Relaxed structures from a DFT study of As on O's site at the threading screw (c-type) dislocation in ZnO (P63mc)

They can include metastable forms and reference structures, such as a clean host or a free molecule. Learned potentials proposed many of the starting structures, and made any amorphous part.

The defect in the dipole's cell (AsO335Zn336, charge +3), relaxed in r2SCAN:
672
Lattice="17.7143 -19.567 2.6031 20.9673 19.567 -2.603 0 0 10.4225" pbc="T T T"
O 14.823 12.12 -1.598
O 27.657 12.119 -1.484
Zn 11.527 10.24 -1.363
O 18.039 12.127 -1.327
O 24.455 12.133 -1.279
O 21.242 12.128 -1.224
O 16.429 14.922 -1.233
O 22.857 14.947 -1.056
O 19.634 14.952 -1.063
Zn 14.755 10.229 -1.006
Zn 27.701 10.247 -0.909
Zn 16.388 7.479 -0.836
Zn 26.065 7.461 -0.783
Zn 16.384 12.993 -0.762
O 21.244 17.749 -0.756
Zn 19.599 7.441 -0.661
Zn 18.004 10.238 -0.75
Zn 21.23 10.241 -0.652
Zn 24.465 10.253 -0.707
Zn 26.104 13.042 -0.69
Zn 17.971 4.653 -0.586
Zn 24.437 4.664 -0.563
Zn 22.834 7.453 -0.646
Zn 19.627 13.033 -0.577
Zn 22.863 13.038 -0.559
Zn 21.203 4.661 -0.494
Zn 18.008 15.801 -0.396
Zn 21.258 15.82 -0.327
Zn 22.807 1.884 -0.247
O 35.65 1.858 -0.152
O 5.137 4.648 -0.095
Zn 1.906 0.893 0.148
Zn 5.137 0.887 0.118
O 8.308 4.784 0.094
Zn 14.554 -0.889 0.161
Zn 27.453 -0.82 0.185
Zn 8.33 0.843 0.193
Zn 37.354 0.885 0.243
O 9.77 2.14 0.173
O 34.106 4.676 0.289
O 32.418 1.888 0.355
O 9.994 7.475 0.438
Zn 16.322 -3.664 0.5
O 28.947 -2.137 0.477
Zn 34.128 0.815 0.478
Zn 6.743 3.66 0.512
Zn 25.989 -3.659 0.596
O 11.647 4.662 0.608
O 11.598 10.288 0.618
Zn 11.537 1.549 0.748
O 30.836 4.63 0.748
Zn 13.113 -3.587 0.844
O 13.211 7.486 0.808
O 30.993 -4.655 0.872
Zn 9.832 3.928 0.934
Zn 8.284 6.579 0.871
O 29.247 7.441 0.923
Zn 27.566 -6.64 1.023
Zn 29.168 -4.048 1.029
O 14.801 10.299 0.973
O 8.286 -4.619 1.092
Zn 30.655 -1.328 1.057
O 29.176 1.845 1.143
O 13.441 2.005 1.067
Zn 32.585 3.801 1.076
O 14.826 4.709 1.138
O 16.416 7.485 1.141
O 27.637 10.239 1.07
Zn 11.565 -6.501 1.241
O 9.965 -1.716 1.213
O 27.591 4.665 1.174
Zn 11.538 6.529 1.234
O 26.012 7.456 1.194
O 18.016 10.282 1.226
O 16.411 13.097 1.213
O 19.598 7.446 1.316
O 22.804 7.457 1.332
O 21.215 10.27 1.325
O 24.425 10.277 1.271
O 26.046 13.088 1.291
Zn 9.953 -9.32 1.389
O 5.114 -4.619 1.423
Zn 30.968 1.366 1.442
O 17.974 4.62 1.393
O 24.391 4.648 1.415
Zn 30.922 6.531 1.376
Zn 13.135 9.338 1.43
O 19.624 13.089 1.399
O 22.831 13.084 1.418
Zn 30.862 -6.561 1.467
Zn 9.978 -3.691 1.509
O 32.574 -1.889 1.515
O 21.185 4.63 1.485
Zn 29.307 9.324 1.546
Zn 8.357 -6.51 1.617
O 6.728 -1.814 1.59
O 16.332 1.774 1.649
O 25.997 1.869 1.589
Zn 29.268 3.817 1.615
Zn 14.738 12.139 1.625
O 18.022 15.891 1.58
O 19.559 1.815 1.724
O 22.788 1.831 1.73
Zn 13.142 3.829 1.657
Zn 14.748 6.588 1.669
Zn 27.672 6.571 1.72
Zn 16.363 9.348 1.742
O 21.234 15.885 1.65
O 3.517 -1.816 1.776
Zn 26.059 9.33 1.809
Zn 27.676 12.083 1.758
Zn 32.477 -3.809 1.933
O 35.712 -1.805 1.862
Zn 17.96 6.52 1.91
Zn 24.429 6.55 1.944
Zn 19.597 9.317 1.916
Zn 22.832 9.331 1.939
Zn 17.994 12.116 1.907
Zn 6.776 -3.742 2.017
O 21.12 -0.969 2.043
Zn 16.318 3.721 1.988
Zn 26.026 3.793 2.03
Zn 21.197 6.531 2.006
Zn 21.231 12.112 2.009
Zn 24.466 12.125 1.956
Zn 16.38 14.89 1.974
O 17.88 -0.991 2.057
O 24.298 -0.953 2.053
O 27.292 -0.836 2.138
O 1.891 0.97 2.129
O 5.151 0.98 2.105
Zn 3.533 -3.741 2.206
O 14.529 -1.051 2.192
O 8.373 1.015 2.195
O 37.313 0.969 2.222
Zn 19.556 3.738 2.165
Zn 22.795 3.753 2.174
Zn 19.63 14.89 2.174
Zn 22.865 14.899 2.178
O 19.555 -3.756 2.347
Zn 8.279 -0.923 2.281
Zn 11.064 -0.628 2.257
Zn 14.611 0.956 2.272
Zn 27.623 1.078 2.268
O 22.808 -3.75 2.381
Zn 17.931 0.945 2.435
Zn 24.408 0.985 2.424
O 19.602 -14.92 2.47
O 21.196 -6.531 2.55
O 16.304 -3.759 2.478
Zn 1.924 -0.959 2.543
Zn 5.154 -0.961 2.464
Zn 21.165 0.958 2.46
O 34.024 0.956 2.467
O 6.763 3.757 2.501
Zn 21.276 17.675 2.473
O 16.346 -14.926 2.593
O 21.218 -12.122 2.613
O 19.589 -9.33 2.64
O 17.959 -6.535 2.598
O 26.07 -3.702 2.592
Zn 34.074 -1.031 2.593
Zn 37.367 -0.968 2.603
O 17.976 -12.137 2.651
O 24.428 -12.081 2.733
O 22.82 -9.305 2.681
O 24.448 -6.524 2.671
O 11.553 1.131 2.693
O 14.746 -12.114 2.844
O 16.359 -9.343 2.757
O 14.72 -6.583 2.805
O 13.068 -3.805 2.831
Zn 28.556 -2.055 2.78
Zn 16.252 -1.811 2.828
Zn 19.497 -1.835 2.778
Zn 22.69 -1.83 2.804
Zn 3.532 1.822 2.839
O 8.352 6.578 2.846
O 26.067 -9.336 2.887
Zn 6.742 1.825 2.926
O 9.956 3.859 2.884
Zn 21.229 -15.894 3.019
O 13.109 -9.334 3.026
O 27.663 -6.566 2.997
O 29.241 -3.801 3.039
Zn 25.761 -1.788 2.974
Zn 18.01 -15.886 3.069
Zn 17.947 -4.627 3.103
Zn 21.16 -4.633 3.051
Zn 35.758 1.794 3.066
O 32.466 3.747 3.052
Zn 5.116 4.627 3.127
Zn 19.613 -13.086 3.205
Zn 22.817 -13.093 3.243
O 11.492 -12.133 3.163
Zn 19.581 -7.449 3.223
O 11.492 -6.521 3.221
Zn 24.378 -4.63 3.157
Zn 9.829 1.927 3.223
O 11.601 6.512 3.215
Zn 14.801 -15.898 3.279
Zn 16.397 -13.081 3.324
Zn 17.999 -10.276 3.31
Zn 21.201 -10.267 3.272
Zn 16.388 -7.46 3.345
Zn 22.785 -7.432 3.263
Zn 14.761 -4.68 3.302
Zn 24.387 -10.245 3.402
O 9.89 -9.325 3.367
O 30.911 -6.424 3.447
Zn 13.177 -1.944 3.396
Zn 8.261 4.686 3.401
O 30.858 6.488 3.356
O 13.202 9.316 3.409
Zn 14.786 -10.245 3.503
Zn 25.967 -7.48 3.478
Zn 27.527 -4.707 3.5
O 9.77 -3.842 3.477
As 30.825 -0.721 3.525
O 30.789 1.119 3.476
Zn 34.195 4.671 3.501
O 29.251 9.298 3.526
Zn 13.193 -13.022 3.592
Zn 13.169 -7.454 3.645
O 8.256 -6.554 3.598
Zn 32.73 1.914 3.578
O 13.141 3.592 3.624
O 29.212 3.755 3.597
O 14.784 6.471 3.643
O 14.829 12.127 3.605
Zn 27.639 -10.238 3.674
O 27.629 6.526 3.697
Zn 9.923 7.449 3.656
O 16.409 9.299 3.719
O 27.639 12.1 3.735
Zn 11.563 -10.255 3.81
Zn 29.241 -7.431 3.837
Zn 11.544 -4.632 3.811
O 26.031 9.315 3.786
O 32.523 -3.611 3.925
Zn 11.479 4.648 3.863
O 17.996 6.469 3.888
O 24.419 6.498 3.923
O 19.62 9.298 3.893
O 22.831 9.312 3.917
Zn 11.53 10.249 3.854
O 18.026 12.126 3.884
O 24.451 12.139 3.933
O 16.415 14.961 3.949
Zn 9.955 -7.458 4.014
O 6.69 -3.648 4.006
O 11.344 -1.366 3.968
O 16.365 3.646 3.966
O 26.01 3.702 4.012
Zn 30.938 4.649 3.979
O 21.212 6.487 3.984
O 21.238 12.127 3.988
Zn 30.788 -4.573 4.084
O 19.583 3.676 4.142
Zn 13.12 7.443 4.058
O 3.479 -3.677 4.185
O 27.541 0.94 4.245
O 22.804 3.682 4.153
Zn 29.311 7.451 4.151
Zn 14.753 10.233 4.203
O 19.631 14.943 4.154
O 22.86 14.948 4.157
Zn 9.562 -2.146 4.344
O 8.19 -0.786 4.261
O 14.607 0.834 4.271
Zn 12.768 1.729 4.341
Zn 14.684 4.612 4.331
Zn 27.692 10.23 4.313
Zn 8.285 -4.766 4.38
O 5.082 -0.877 4.442
O 17.927 0.886 4.411
O 21.177 0.891 4.44
O 24.404 0.884 4.412
Zn 29.108 2.025 4.393
Zn 27.639 4.722 4.405
Zn 16.346 7.43 4.37
Zn 26.048 7.472 4.434
Zn 16.381 13.028 4.435
O 29.407 -1.219 4.459
O 1.887 -0.889 4.52
Zn 19.577 7.437 4.547
Zn 17.983 10.23 4.454
Zn 24.455 10.26 4.507
Zn 26.099 13.052 4.525
O 21.269 17.745 4.452
O 34.187 -0.852 4.605
O 37.364 -0.882 4.579
Zn 17.926 4.638 4.628
Zn 22.816 7.46 4.57
Zn 21.217 10.24 4.561
Zn 19.619 13.024 4.635
Zn 5.126 -4.657 4.65
Zn 21.178 4.66 4.717
Zn 24.409 4.685 4.659
Zn 22.858 13.04 4.654
O 16.336 -1.883 4.815
O 19.577 -1.881 4.757
O 22.842 -1.877 4.783
O 3.538 1.873 4.819
Zn 16.228 1.853 4.779
Zn 18.003 15.789 4.82
Zn 6.703 -1.873 4.92
Zn 32.568 -1.875 4.873
O 26.139 -1.849 4.928
O 6.835 1.866 4.909
Zn 19.533 1.876 4.947
Zn 25.977 1.941 4.876
Zn 21.258 15.817 4.881
O 17.976 -15.827 5.047
O 21.225 -15.824 4.999
O 21.207 -4.652 5.03
Zn 3.512 -1.887 5.016
Zn 22.778 1.885 4.956
O 17.952 -4.656 5.082
O 24.48 -4.642 5.137
Zn 35.79 -1.919 5.056
O 35.683 1.873 5.05
O 5.165 4.643 5.109
O 19.6 -13.044 5.182
O 22.835 -13.034 5.223
O 19.586 -7.449 5.201
O 22.831 -7.429 5.241
O 10.165 1.888 5.154
O 14.725 -15.85 5.257
O 16.351 -13.052 5.303
O 17.981 -10.267 5.287
O 21.213 -10.239 5.25
O 16.373 -7.496 5.321
O 14.781 -4.785 5.28
Zn 17.954 -0.89 5.285
Zn 21.183 -0.895 5.283
Zn 24.416 -0.861 5.338
Zn 27.698 -0.751 5.327
Zn 5.178 0.891 5.333
O 24.438 -10.229 5.376
O 13.322 -2.139 5.367
Zn 14.766 -0.848 5.382
Zn 1.924 0.899 5.36
Zn 8.514 0.883 5.402
O 8.418 4.658 5.369
Zn 18.014 -17.742 5.497
O 14.731 -10.249 5.48
O 26.048 -7.465 5.452
O 27.703 -4.679 5.482
Zn 37.372 0.889 5.456
O 32.537 1.98 5.528
O 34.132 4.713 5.476
O 13.12 -13.032 5.568
O 13.097 -7.471 5.627
Zn 19.575 -3.68 5.581
Zn 22.803 -3.683 5.605
O 10.007 7.459 5.634
Zn 19.621 -14.941 5.703
O 27.702 -10.23 5.652
Zn 16.348 -3.665 5.691
Zn 34.176 0.835 5.699
Zn 6.76 3.66 5.743
Zn 16.405 -14.943 5.825
Zn 21.21 -12.119 5.846
O 11.497 -10.272 5.79
O 29.326 -7.424 5.819
Zn 17.981 -6.482 5.826
Zn 21.188 -6.481 5.786
O 11.442 -4.658 5.807
Zn 26.021 -3.654 5.796
O 11.638 4.657 5.833
O 11.595 10.266 5.831
Zn 18.006 -12.137 5.886
Zn 19.595 -9.302 5.874
Zn 22.796 -9.287 5.919
Zn 24.401 -6.475 5.915
Zn 24.394 -12.107 5.983
Zn 16.403 -9.334 5.997
O 9.878 -7.474 5.996
Zn 11.555 -1.536 5.953
O 30.834 4.594 5.974
O 13.2 7.457 6.032
Zn 14.803 -12.111 6.076
Zn 26.011 -9.338 6.122
Zn 14.806 -6.58 6.06
O 30.946 -4.596 6.084
Zn 13.258 -3.929 6.123
Zn 9.968 3.589 6.074
Zn 8.338 6.492 6.065
O 29.246 7.444 6.133
Zn 27.59 -6.583 6.209
O 14.806 10.262 6.179
Zn 13.168 -9.327 6.258
O 9.65 -2.001 6.286
Zn 32.642 3.872 6.324
O 14.808 4.624 6.302
O 16.404 7.447 6.345
O 27.653 10.275 6.291
Zn 11.572 -12.124 6.4
Zn 11.554 -6.528 6.425
O 8.266 -4.7 6.353
O 13.136 1.725 6.406
Zn 30.953 1.668 6.446
O 29.096 1.911 6.355
O 27.582 4.676 6.386
O 26.015 7.468 6.411
O 18.024 10.245 6.43
O 16.44 13.028 6.411
Zn 29.158 -4.086 6.51
Zn 11.523 6.498 6.471
O 19.608 7.433 6.525
O 22.82 7.444 6.548
O 21.226 10.264 6.538
O 24.433 10.283 6.484
O 26.064 13.103 6.503
Zn 9.957 -9.331 6.6
O 5.113 -4.609 6.629
O 17.982 4.619 6.61
O 24.424 4.612 6.637
Zn 30.917 6.525 6.578
Zn 13.136 9.313 6.638
O 19.634 13.08 6.612
O 22.844 13.087 6.631
Zn 30.876 -6.55 6.655
Zn 13.116 3.697 6.718
O 21.204 4.618 6.696
O 16.37 1.815 6.776
Zn 14.737 6.51 6.842
Zn 29.313 9.331 6.758
Zn 14.758 12.094 6.842
O 18.035 15.89 6.803
Zn 8.346 -6.584 6.869
Zn 9.954 -3.825 6.867
O 6.76 -1.768 6.891
O 32.53 -1.723 6.851
O 19.584 1.811 6.928
O 22.828 1.802 6.938
O 26.077 1.76 6.861
Zn 29.236 3.851 6.907
Zn 27.669 6.582 6.942
Zn 16.366 9.31 6.944
O 21.251 15.886 6.858
O 3.53 -1.81 6.996
O 35.78 -1.829 7.043
Zn 26.075 9.35 7.021
Zn 32.461 -3.746 7.07
Zn 17.964 6.52 7.118
Zn 19.612 9.302 7.127
Zn 22.847 9.324 7.149
Zn 18.024 12.071 7.118
Zn 6.776 -3.719 7.218
Zn 16.323 3.74 7.211
Zn 26.057 3.725 7.238
Zn 21.208 6.521 7.216
Zn 24.446 6.527 7.155
Zn 21.247 12.108 7.221
Zn 24.486 12.134 7.165
Zn 16.459 14.789 7.213
O 17.945 -0.984 7.27
O 21.213 -0.98 7.261
O 24.503 -0.998 7.304
O 1.904 0.973 7.342
O 5.179 0.993 7.316
Zn 3.535 -3.737 7.425
O 27.948 -1.132 7.362
O 14.727 -1.011 7.38
O 8.54 1.05 7.434
O 37.316 0.969 7.44
Zn 19.569 3.734 7.369
Zn 22.811 3.732 7.383
Zn 19.654 14.884 7.381
Zn 22.887 14.905 7.388
O 17.983 -17.69 7.478
Zn 8.491 -0.961 7.51
Zn 12.018 0.656 7.454
Zn 14.816 0.927 7.471
Zn 27.705 0.869 7.468
O 19.585 -3.753 7.56
O 22.841 -3.76 7.582
Zn 17.95 0.957 7.631
O 19.617 -14.918 7.681
O 16.332 -3.759 7.681
Zn 5.167 -0.945 7.691
Zn 21.186 0.952 7.671
Zn 24.43 0.951 7.662
O 34.047 0.99 7.686
O 6.776 3.756 7.721
Zn 21.297 17.672 7.69
O 16.362 -14.915 7.803
O 21.233 -12.128 7.824
O 17.971 -6.538 7.806
O 21.211 -6.534 7.763
O 26.103 -3.779 7.767
Zn 1.939 -0.954 7.762
Zn 34.286 -0.956 7.828
Zn 37.413 -0.966 7.82
O 17.986 -12.134 7.863
O 19.599 -9.332 7.852
O 22.837 -9.322 7.895
O 24.458 -6.528 7.891
O 11.548 -1.109 7.887
Zn 31.492 -0.589 7.907
O 24.469 -12.125 7.956
O 16.367 -9.339 7.972
O 14.742 -6.574 8.036
Zn 19.569 -1.828 7.989
Zn 22.818 -1.837 7.999
Zn 26.121 -1.831 8.045
Zn 3.553 1.829 8.043
O 8.365 6.581 8.038
O 14.756 -12.099 8.052
O 26.076 -9.343 8.096
O 13.137 -3.854 8.074
Zn 16.356 -1.828 8.102
Zn 6.817 1.807 8.074
O 10.014 3.809 8.06
Zn 21.247 -15.889 8.229
O 13.109 -9.329 8.236
O 27.687 -6.563 8.178
Zn 18.021 -15.88 8.28
Zn 17.979 -4.631 8.304
Zn 21.192 -4.63 8.263
O 30.896 1.158 8.315
Zn 35.776 1.828 8.29
O 32.505 3.782 8.291
Zn 5.13 4.617 8.349
Zn 19.621 -13.084 8.418
O 11.491 -12.131 8.381
Zn 19.595 -7.449 8.434
O 11.492 -6.505 8.407
Zn 24.406 -4.625 8.386
O 29.306 -3.817 8.396
Zn 13.266 -1.922 8.401
Zn 14.812 -15.883 8.479
Zn 16.403 -13.072 8.536
Zn 22.831 -13.099 8.459
Zn 18.008 -10.274 8.525
Zn 21.211 -10.271 8.484
Zn 22.8 -7.445 8.475
Zn 8.32 4.676 8.538
O 11.597 6.522 8.451
Zn 24.408 -10.275 8.607
O 9.892 -9.305 8.58
Zn 16.409 -7.463 8.571
O 30.927 -6.504 8.632
Zn 14.831 -4.683 8.588
Zn 9.898 1.943 8.62
O 30.853 6.483 8.555
O 13.203 9.325 8.617
Zn 14.79 -10.234 8.717
Zn 25.992 -7.482 8.68
O 13.317 3.848 8.687
Zn 34.225 4.69 8.74
O 29.254 9.294 8.735
Zn 13.207 -12.998 8.808
Zn 13.168 -7.446 8.846
O 8.31 -6.461 8.843
Zn 27.519 -4.713 8.755
O 9.959 -3.579 8.834
Zn 29.182 -1.941 8.843
Zn 32.671 1.925 8.793
O 14.834 6.559 8.822
Zn 27.638 -10.263 8.886
O 29.236 3.664 8.871
O 27.644 6.491 8.916
Zn 9.918 7.445 8.879
O 16.426 9.332 8.924
Zn 11.561 -10.247 9.026
O 32.633 -3.802 9.023
Zn 11.541 4.628 9.035
O 26.045 9.309 8.997
Zn 29.236 -7.452 9.051
Zn 11.617 -4.644 9.061
O 18.014 6.482 9.099
O 24.435 6.484 9.131
O 19.631 9.3 9.105
O 22.84 9.307 9.126
Zn 9.974 -7.44 9.247
O 6.729 -3.643 9.195
O 11.739 1.376 9.175
O 16.399 3.649 9.199
O 26.036 3.664 9.212
Zn 30.938 4.647 9.187
O 21.226 6.485 9.193
Zn 13.134 7.451 9.249
Zn 30.905 -4.684 9.308
O 19.61 3.676 9.347
O 3.509 -3.677 9.402
O 22.821 3.675 9.359
Zn 29.312 7.449 9.366
Zn 8.418 -4.606 9.543
O 30.977 -1.357 9.542
O 8.503 -0.838 9.506
O 14.891 0.787 9.451
O 27.657 0.792 9.46
Zn 29.331 1.827 9.526
Zn 13.523 2.147 9.545
Zn 6.752 -7.429 9.567
Zn 10.361 -1.724 9.57
O 18.007 0.874 9.608
O 21.209 0.887 9.647
O 24.43 0.879 9.634
Zn 27.669 4.674 9.62
Zn 14.807 4.764 9.588
O 1.917 -0.899 9.738
O 5.172 -0.89 9.666
O 34.195 -0.864 9.793
O 37.37 -0.893 9.795
Zn 5.174 -4.638 9.863
Zn 32.779 -2.162 10
Zn 6.878 -1.853 10.016
O 19.523 -1.883 9.967
O 22.765 -1.898 9.973
O 25.984 -1.925 10.025
O 3.51 1.871 10.023
Zn 26.057 1.891 10.035
O 16.232 -1.87 10.085
O 6.755 1.878 10.062
Zn 16.389 1.868 10.1
O 21.234 -15.817 10.207
O 21.177 -4.657 10.242
Zn 3.571 -1.881 10.218
Zn 19.586 1.881 10.167
O 17.983 -15.823 10.258
O 17.914 -4.65 10.286
O 12.894 -1.89 10.333
Zn 35.808 -1.927 10.313
O 19.595 -13.038 10.394
O 22.832 -13.044 10.435
O 19.564 -7.445 10.412
O 24.438 -4.656 10.366
O 14.738 -15.829 10.46
O 16.351 -13.041 10.514
O 17.963 -10.249 10.502
O 21.201 -10.242 10.461
O 16.328 -7.449 10.545
O 22.812 -7.44 10.451
Zn 17.893 -0.895 10.497
Zn 21.137 -0.901 10.485
Zn 24.352 -0.901 10.493
O 24.425 -10.245 10.58
O 14.661 -4.658 10.557
Zn 18.025 -17.737 10.705
O 14.725 -10.237 10.693
O 26.025 -7.504 10.654
O 27.578 -4.801 10.705
O 13.127 -13.021 10.782
O 13.079 -7.461 10.824
Zn 19.548 -3.681 10.789
Zn 22.774 -3.686 10.82
Zn 19.629 -14.936 10.913
O 27.696 -10.238 10.866
Zn 16.418 -14.93 11.037
O 11.493 -10.267 11.002
O 29.318 -7.436 11.036
Zn 17.965 -6.474 11.043
Zn 21.174 -6.485 10.994
O 11.446 -4.658 11.033
Zn 18.004 -12.122 11.097
Zn 21.211 -12.122 11.057
Zn 19.588 -9.299 11.085
Zn 22.791 -9.297 11.126
Zn 24.393 -6.495 11.111
Zn 24.402 -12.125 11.179
Zn 16.386 -9.298 11.206
O 9.888 -7.459 11.221
Zn 14.807 -12.096 11.291
Zn 25.997 -9.363 11.332
Zn 14.747 -6.494 11.254
Zn 13.162 -9.308 11.469
Zn 11.565 -12.122 11.605
O 17.966 -17.696 12.684
